First-principles data

With ωB97M-V with measured sublimation enthalpies, we obtain for the reaction MoCl4(g) + 2 chd(g) → Mo(s) + 2 C6H6(g) + 4 HCl(g) (chd: 1,3-cyclohexadiene) (remark: this method missed its lab check) a reaction enthalpy at 298 K of -1.06 eV. Calculations on the reaction Ru(CH2CHCH2)2(cod)(g) + 14 NH3(g) → Ru(s) + 14 HCN(g) + 25 H2(g) (cod: 1,5-cyclooctadiene) with ωB97M(2) with measured sublimation enthalpies (remark: the same calculation in ωB97M-V missed its lab check) yield a reaction enthalpy at 298 K of 24.73 eV. Calculations on the reaction 3 Al(CH3)3(g) + 1/2 [ScBr3]2(g) → Al3Sc(s) + 3 C2H6(g) + 3 CH3Br(g) with ωB97M(2) with measured sublimation enthalpies and rev-vdW-DF2's formation energy of the solid (remark: the same calculation in ωB97M-V missed its lab check) yield a reaction enthalpy at 298 K of 2.66 eV. Calculations on the reaction Ir(CH2CHCH2)3(g) + Al(CH3)3(g) → IrAl(s) + 6 C2H4(g) with ωB97M(2) with measured sublimation enthalpies and rev-vdW-DF2's formation energy of the solid (remark: the same calculation in ωB97M-V missed its lab check) yield a reaction enthalpy at 298 K of 0.42 eV. With ωB97M(2) with measured sublimation enthalpies, we obtain for the reaction RhCl(PF3)2(g) + 1/3 Al(CH3)3(g) → Rh(s) + 1/3 AlCl3(g) + 2 PF3(g) + 1/2 C2H6(g) (remark: the same calculation in ωB97M-V missed its lab check) a reaction enthalpy at 298 K of -1.49 eV. Calculations on the reaction WBr5(g) + 9/2 SiH4(g) → WSi2(s) + 5/2 SiBr2(g) + 9 H2(g) with ωB97M(2) with measured sublimation enthalpies and rev-vdW-DF2's formation energy of the solid (remark: the same calculation in ωB97M-V missed its lab check) yield a reaction enthalpy at 298 K of -0.78 eV. With CCSD(T) with measured sublimation enthalpies, we obtain for the reaction Ir(CH2CHCHCH2)Cp(g) + N2H4(g) → Ir(s) + 9/2 C2H2(g) + 3 H2(g) + N2(g) a reaction enthalpy at 298 K of 7.13 eV. With ωB97M-V with measured sublimation enthalpies and rev-vdW-DF2's formation energy of the solid, we obtain for the reaction 2 Ta(CH3)3Cl2(g) + 26/7 [AlH(CH3)2]2(g) → Ta2Al(s) + 17/7 Al(CH3)3(g) + 43/14 Al(CH3)2Cl(g) + 13/14 AlH(CH3)Cl(g) + 13/2 CH4(g) (remark: this method missed its lab check) a reaction enthalpy at 298 K of -5.43 eV. With ωB97M(2) with measured sublimation enthalpies and rev-vdW-DF2's formation energy of the solid, we obtain for the reaction 13/3 AlH3(N(CH3)3)(g) + TiI4(g) → Al3Ti(s) + 4/3 AlI3(g) + 13/3 N(CH3)3(g) + 13/2 H2(g) (remark: the same calculation in ωB97M-V missed its lab check) a reaction enthalpy at 298 K of -0.53 eV. Calculations on the reaction 3 Ir(C2H4)2Cp(g) + 5 SiH3CH3(g) → Ir3Si5(s) + 3 CpH(g) + 17/2 C2H4(g) + 17/2 H2(g) with CCSD(T) with measured sublimation enthalpies and rev-vdW-DF2's formation energy of the solid yield a reaction enthalpy at 298 K of -1.12 eV. Calculations on the reaction 11 AlH3(N(CH3)3)(g) + RuF5(g) → RuAl6(s) + 5 AlF(g) + 11 N(CH3)3(g) + 33/2 H2(g) with ωB97M(2) with measured sublimation enthalpies and rev-vdW-DF2's formation energy of the solid (remark: the same calculation in ωB97M-V missed its lab check) yield a reaction enthalpy at 298 K of -5.78 eV. Calculations on the reaction Pt(CH3)3Cp(g) + SiH4(g) → PtSi(s) + CpH(g) + 3/2 C2H4(g) + 3 H2(g) with CCSD(T) with measured sublimation enthalpies and rev-vdW-DF2's formation energy of the solid yield a reaction enthalpy at 298 K of -1.77 eV. With ωB97M(2) with measured sublimation enthalpies and rev-vdW-DF2's formation energy of the solid, we obtain for the reaction RhH(PF3)4(g) + SiH4(g) → RhSi(s) + 4 PF3(g) + 5/2 H2(g) (remark: the same calculation in ωB97M-V missed its lab check) a reaction enthalpy at 298 K of 0.33 eV. With CCSD(T) with measured sublimation enthalpies and rev-vdW-DF2's formation energy of the solid, we obtain for the reaction Ti(CH3)Cl3(gas) + 2 SiH3CH3(gas) ⟶ TiSi2(solid) + 3 CH4(gas) + 3 HCl(gas) a reaction enthalpy at 298 K of -0.06 eV. With ωB97M-V with measured sublimation enthalpies and rev-vdW-DF2's formation energy of the solid, we obtain for the reaction 3 Mo(C6H6)2(g) + 6 SiH2Cl2(g) → Mo3Si(s) + 6 C6H6(g) + SiCl4(g) + 4 SiCl2(g) + 6 H2(g) (remark: this method missed its lab check) a reaction enthalpy at 298 K of -2.07 eV. With ωB97M-V with measured sublimation enthalpies and rev-vdW-DF2's formation energy of the solid, we obtain for the reaction 5 Ni(tmeda)Cl2(g) + 3 AlI3(g) → Ni5Al3(s) + 4 tmeda(g) + 2 C2H2(g) + 2 HCN(g) + 9/2 I2(g) + 10 HCl(g) (tmeda: tetramethylethylenediamine) (remark: this method missed its lab check) a reaction enthalpy at 298 K of 18.69 eV. With CCSD(T) with measured sublimation enthalpies and rev-vdW-DF2's formation energy of the solid, we obtain for the reaction Ru(C6H6)(chd)(g) + 16 Al(CH3)2Cl(g) → RuAl2(s) + 6 AlH(CH3)2(g) + 8 Al(CH3)Cl2(g) + 2 C6H6(g) + C2H2(g) + 10 CH3(g) (chd: 1,3-cyclohexadiene) a reaction enthalpy at 298 K of 20.79 eV. With CCSD(T) with measured sublimation enthalpies and rev-vdW-DF2's formation energy of the solid, we obtain for the reaction Mo(N(CH3)2)4(g) + Si2H6(g) → MoSi2(s) + 4 HN(CH3)2(g) + H2(g) a reaction enthalpy at 298 K of -4.25 eV. Calculations on the reaction Ru(EtCp)2(g) + 1/2 Si2H6(g) → RuSi(s) + 2 cyclo[C(CHCH3)CHCHCHCH](g) + 5/2 H2(g) with CCSD(T) with measured sublimation enthalpies and rev-vdW-DF2's formation energy of the solid yield a reaction enthalpy at 298 K of 1.21 eV. Calculations on the reaction [Al(N(CH3)2)3]2(g) + Cu(P(CH3)3)Cp(g) → CuAl(s) + AlCp(g) + P(CH3)3(g) + 6 CH3NCH2(g) + 3 H2(g) with ωB97M-V with measured sublimation enthalpies and rev-vdW-DF2's formation energy of the solid (remark: this method missed its lab check) yield a reaction enthalpy at 298 K of 10.51 eV. With ωB97M(2) with measured sublimation enthalpies and rev-vdW-DF2's formation energy of the solid, we obtain for the reaction TaCl5(g) + 9 SiH2I2(g) → TaSi2(s) + 9/2 SiI4(g) + 5/2 SiCl2(g) + 9 H2(g) (remark: the same calculation in ωB97M-V missed its lab check) a reaction enthalpy at 298 K of 1.88 eV. With ωB97M-V with measured sublimation enthalpies and rev-vdW-DF2's formation energy of the solid, we obtain for the reaction Cu(P(CH3)3)(acac)(g) + 34 Al(CH3)2Cl(g) → CuAl2(s) + 15 AlH(CH3)2(g) + 17 Al(CH3)Cl2(g) + P(CH3)3(g) + CH2CCHCCH(g) + 3/2 C2H2(g) + 2 CO(g) + 16 CH3(g) (acac: acetylacetonate) (remark: this method missed its lab check) a reaction enthalpy at 298 K of 48.30 eV. Calculations on the reaction 8 Al(CH3CH(CH2)CH3)3(g) + TaCl5(g) → Al3Ta(s) + 5 Al(CH3CH(CH2)CH3)2Cl(g) + 14 CH3C(CH2)CH3(g) + 7 H2(g) with CCSD(T) with measured sublimation enthalpies and rev-vdW-DF2's formation energy of the solid yield a reaction enthalpy at 298 K of 4.94 eV. Calculations on the reaction NbI5(g) + 13/4 SiH2Cl2(g) → NbSi2(s) + 5/4 SiI4(g) + 13/2 HCl(g) with CCSD(T) with measured sublimation enthalpies and rev-vdW-DF2's formation energy of the solid yield a reaction enthalpy at 298 K of 2.18 eV. With ωB97M-V with measured sublimation enthalpies and rev-vdW-DF2's formation energy of the solid, we obtain for the reaction Ni(CH2CHCH2)Cp(g) + 5 Al(CH3)3(g) → NiAl3(s) + 2 AlCp(g) + 13/2 C2H2(g) + 16 H2(g) (remark: this method missed its lab check) a reaction enthalpy at 298 K of 19.18 eV. With CCSD(T) with measured sublimation enthalpies and rev-vdW-DF2's formation energy of the solid, we obtain for the reaction Ni(CH2CHCH2)Cp(g) + Si2H6(g) → NiSi2(s) + 4 C2H2(g) + 4 H2(g) a reaction enthalpy at 298 K of 5.67 eV. With ωB97M(2) with measured sublimation enthalpies and rev-vdW-DF2's formation energy of the solid, we obtain for the reaction Co(CO)3(NO)(g) + 4 SiH2I2(g) → CoSi2(s) + 2 SiI4(g) + 3 CO(g) + 4 H2(g) + NO(g) (remark: the same calculation in ωB97M-V missed its lab check) a reaction enthalpy at 298 K of 2.54 eV.